First-principles data

When NbCr (Pm-3m, No. 221) is calculated with r2SCAN (remark: metallic, and in good metals electrons carry most of the heat), the bulk over shear modulus is 3.16, the longitudinal sound speed is 5.63 km/s, the transverse sound speed is 2.65 km/s, the mean sound speed is 2.99 km/s, the Debye temperature is 361 K and the minimum lattice thermal conductivity is 1.0 W/(m K). We ran r2SCAN on BaZrZn4 (P6/mmm, No. 191) (remark: metallic, and in good metals electrons carry most of the heat) and found that its bulk over shear modulus is 2.05, its longitudinal sound speed is 4.04 km/s, its transverse sound speed is 2.19 km/s, its mean sound speed is 2.45 km/s, its Debye temperature is 259 K and its minimum lattice thermal conductivity is 0.59 W/(m K). We ran r2SCAN on MoFeRhPt (I-4m2, No. 119) (remark: metallic, and in good metals electrons carry most of the heat) and found that its bulk over shear modulus is 1.98, its longitudinal sound speed is 5.64 km/s, its transverse sound speed is 3.10 km/s, its mean sound speed is 3.46 km/s, its Debye temperature is 426 K and its minimum lattice thermal conductivity is 1.1 W/(m K). When EuOs4Sb12 (Im-3, No. 204) is calculated with r2SCAN+rVV10, the bulk over shear modulus is 1.97, the longitudinal sound speed is 4.38 km/s, the transverse sound speed is 2.41 km/s, the mean sound speed is 2.69 km/s, the Debye temperature is 278 K and the minimum lattice thermal conductivity is 0.62 W/(m K). Measurements on it find a Debye temperature of 304 K (filled skutterudite, single crystal, calorimetric, fitted together with an Einstein mode). When ZrCoRhAl (F-43m, No. 216) is calculated with r2SCAN (remark: metallic, and in good metals electrons carry most of the heat), the bulk over shear modulus is 2.11, the longitudinal sound speed is 6.03 km/s, the transverse sound speed is 3.25 km/s, the mean sound speed is 3.63 km/s, the Debye temperature is 438 K and the minimum lattice thermal conductivity is 1.1 W/(m K). When YIr2Si (I4_1/amd, No. 141) is calculated with r2SCAN (remark: metallic, and in good metals electrons carry most of the heat), the bulk over shear modulus is 2.59, the longitudinal sound speed is 4.95 km/s, the transverse sound speed is 2.50 km/s, the mean sound speed is 2.80 km/s, the Debye temperature is 319 K and the minimum lattice thermal conductivity is 0.81 W/(m K). We ran r2SCAN on YCoRuB2 (I-4m2) (remark: metallic, and in good metals electrons carry most of the heat) and found that its bulk over shear modulus is 1.56, its longitudinal sound speed is 6.03 km/s, its transverse sound speed is 3.54 km/s, its mean sound speed is 3.93 km/s, its Debye temperature is 496 K and its minimum lattice thermal conductivity is 1.3 W/(m K). When AgRuO4 (I-4, No. 82) is calculated with r2SCAN, the bulk over shear modulus is 1.91, the longitudinal sound speed is 2.27 km/s, the transverse sound speed is 1.26 km/s, the mean sound speed is 1.40 km/s, the Debye temperature is 165 K and the minimum lattice thermal conductivity is 0.42 W/(m K). When Ta2RuPtSn2 (I-42d, No. 122) is calculated with r2SCAN, the bulk over shear modulus is 2.42, the longitudinal sound speed is 4.77 km/s, the transverse sound speed is 2.46 km/s, the mean sound speed is 2.76 km/s, the Debye temperature is 303 K and the minimum lattice thermal conductivity is 0.74 W/(m K). When AgFeGe2O6 (C2/c) is calculated with r2SCAN+U, the bulk over shear modulus is 2.28, the longitudinal sound speed is 5.68 km/s, the transverse sound speed is 2.99 km/s, the mean sound speed is 3.34 km/s, the Debye temperature is 433 K and the minimum lattice thermal conductivity is 1.2 W/(m K). When Y2Pd9In (P4/mmm) is calculated with r2SCAN (remark: metallic, and in good metals electrons carry most of the heat), the bulk over shear modulus is 2.85, the longitudinal sound speed is 4.52 km/s, the transverse sound speed is 2.21 km/s, the mean sound speed is 2.48 km/s, the Debye temperature is 289 K and the minimum lattice thermal conductivity is 0.76 W/(m K). We ran r2SCAN on SrCaZnN2 (I4mm, No. 107) and found that its bulk over shear modulus is 1.91, its longitudinal sound speed is 5.65 km/s, its transverse sound speed is 3.14 km/s, its mean sound speed is 3.50 km/s, its Debye temperature is 400 K and its minimum lattice thermal conductivity is 0.98 W/(m K). When Ba3Sb (Pnma) is calculated with r2SCAN+rVV10 (remark: metallic, and in good metals electrons carry most of the heat), the bulk over shear modulus is 1.63, the longitudinal sound speed is 2.53 km/s, the transverse sound speed is 1.47 km/s, the mean sound speed is 1.63 km/s, the Debye temperature is 133 K and the minimum lattice thermal conductivity is 0.23 W/(m K). We ran r2SCAN+rVV10 on Ba2Pt (P-3m1, No. 164) (remark: metallic, and in good metals electrons carry most of the heat) and found that its bulk over shear modulus is 2.57, its longitudinal sound speed is 2.04 km/s, its transverse sound speed is 1.03 km/s, its mean sound speed is 1.16 km/s, its Debye temperature is 97 K and its minimum lattice thermal conductivity is 0.18 W/(m K). We ran r2SCAN on Sc4MgIr3 (R-3m, No. 166) (remark: metallic, and in good metals electrons carry most of the heat) and found that its bulk over shear modulus is 2.13, its longitudinal sound speed is 4.89 km/s, its transverse sound speed is 2.63 km/s, its mean sound speed is 2.94 km/s, its Debye temperature is 337 K and its minimum lattice thermal conductivity is 0.84 W/(m K). We ran r2SCAN+rVV10 on CuTc2O8 (P-1, No. 2) and found that its bulk over shear modulus is 1.59, its longitudinal sound speed is 3.30 km/s, its transverse sound speed is 1.93 km/s, its mean sound speed is 2.14 km/s, its Debye temperature is 264 K and its minimum lattice thermal conductivity is 0.68 W/(m K). When HfZrIn2 (P4/mmm, No. 123) is calculated with r2SCAN (remark: metallic, and in good metals electrons carry most of the heat), the bulk over shear modulus is 1.79, the longitudinal sound speed is 4.35 km/s, the transverse sound speed is 2.46 km/s, the mean sound speed is 2.74 km/s, the Debye temperature is 293 K and the minimum lattice thermal conductivity is 0.66 W/(m K). When Fe3Pd3Pt2 (Pmmm, No. 47) is calculated with r2SCAN (remark: metallic, and in good metals electrons carry most of the heat), the bulk over shear modulus is 2.62, the longitudinal sound speed is 4.85 km/s, the transverse sound speed is 2.44 km/s, the mean sound speed is 2.73 km/s, the Debye temperature is 337 K and the minimum lattice thermal conductivity is 0.92 W/(m K). When Ni8Pt2Si (C2/m, No. 12) is calculated with r2SCAN (remark: metallic, and in good metals electrons carry most of the heat), the bulk over shear modulus is 2.82, the longitudinal sound speed is 5.37 km/s, the transverse sound speed is 2.63 km/s, the mean sound speed is 2.96 km/s, the Debye temperature is 391 K and the minimum lattice thermal conductivity is 1.2 W/(m K). We ran r2SCAN on LaMg2Ga6 (Immm, No. 71) (remark: metallic, and in good metals electrons carry most of the heat) and found that its bulk over shear modulus is 1.86, its longitudinal sound speed is 4.50 km/s, its transverse sound speed is 2.52 km/s, its mean sound speed is 2.80 km/s, its Debye temperature is 305 K and its minimum lattice thermal conductivity is 0.71 W/(m K). We ran r2SCAN on CuGeF6 (P-1, No. 2) and found that its bulk over shear modulus is 1.28, its longitudinal sound speed is 4.13 km/s, its transverse sound speed is 2.56 km/s, its mean sound speed is 2.82 km/s, its Debye temperature is 370 K and its minimum lattice thermal conductivity is 1.0 W/(m K). We ran r2SCAN on Ba2Ca3Pd2 (C2/m, No. 12) (remark: metallic, and in good metals electrons carry most of the heat) and found that its bulk over shear modulus is 1.93, its longitudinal sound speed is 2.89 km/s, its transverse sound speed is 1.60 km/s, its mean sound speed is 1.78 km/s, its Debye temperature is 162 K and its minimum lattice thermal conductivity is 0.32 W/(m K). When BaCo6As4 (I4/mmm) is calculated with r2SCAN (remark: metallic, and in good metals electrons carry most of the heat), the bulk over shear modulus is 1.84, the longitudinal sound speed is 5.22 km/s, the transverse sound speed is 2.93 km/s, the mean sound speed is 3.26 km/s, the Debye temperature is 389 K and the minimum lattice thermal conductivity is 0.99 W/(m K). We ran r2SCAN on Pd4Au4In (I4/mmm, No. 139) (remark: metallic, and in good metals electrons carry most of the heat) and found that its bulk over shear modulus is 4.39, its longitudinal sound speed is 3.75 km/s, its transverse sound speed is 1.57 km/s, its mean sound speed is 1.77 km/s, its Debye temperature is 207 K and its minimum lattice thermal conductivity is 0.59 W/(m K). When CsPbBrCl2 (P4/mbm, No. 127) is calculated with r2SCAN+rVV10, the bulk over shear modulus is 2.52, the longitudinal sound speed is 2.86 km/s, the transverse sound speed is 1.45 km/s, the mean sound speed is 1.63 km/s, the Debye temperature is 147 K and the minimum lattice thermal conductivity is 0.30 W/(m K). We ran r2SCAN on Sr2UO5 (P2_1/c, No. 14) and found that its bulk over shear modulus is 2.45, its longitudinal sound speed is 4.86 km/s, its transverse sound speed is 2.50 km/s, its mean sound speed is 2.80 km/s, its Debye temperature is 329 K and its minimum lattice thermal conductivity is 0.85 W/(m K). We ran r2SCAN on PbSb2O6 (P-31m, No. 162) and found that its bulk over shear modulus is 2.22, its longitudinal sound speed is 4.97 km/s, its transverse sound speed is 2.64 km/s, its mean sound speed is 2.95 km/s, its Debye temperature is 358 K and its minimum lattice thermal conductivity is 0.95 W/(m K). When Zr3Ti13 (Amm2, No. 38) is calculated with r2SCAN (remark: metallic, and in good metals electrons carry most of the heat), the bulk over shear modulus is 2.41, the longitudinal sound speed is 5.83 km/s, the transverse sound speed is 3.01 km/s, the mean sound speed is 3.37 km/s, the Debye temperature is 380 K and the minimum lattice thermal conductivity is 0.94 W/(m K). When CaBi2S4 (Pnma, No. 62) is calculated with r2SCAN+rVV10, the bulk over shear modulus is 2.68, the longitudinal sound speed is 3.81 km/s, the transverse sound speed is 1.90 km/s, the mean sound speed is 2.13 km/s, the Debye temperature is 217 K and the minimum lattice thermal conductivity is 0.49 W/(m K). We ran r2SCAN on Zr3Ni2Zn3 (P-62m) (remark: metallic, and in good metals electrons carry most of the heat) and found that its bulk over shear modulus is 3.15, its longitudinal sound speed is 4.92 km/s, its transverse sound speed is 2.32 km/s, its mean sound speed is 2.61 km/s, its Debye temperature is 304 K and its minimum lattice thermal conductivity is 0.81 W/(m K). We ran r2SCAN+rVV10 on KSrPS4 (Pnma, No. 62) and found that its bulk over shear modulus is 3.30, its longitudinal sound speed is 3.50 km/s, its transverse sound speed is 1.63 km/s, its mean sound speed is 1.83 km/s, its Debye temperature is 185 K and its minimum lattice thermal conductivity is 0.43 W/(m K). We ran r2SCAN on CaRh2Al3 (Cmcm, No. 63) (remark: metallic, and in good metals electrons carry most of the heat) and found that its bulk over shear modulus is 2.31, its longitudinal sound speed is 5.54 km/s, its transverse sound speed is 2.90 km/s, its mean sound speed is 3.25 km/s, its Debye temperature is 368 K and its minimum lattice thermal conductivity is 0.92 W/(m K).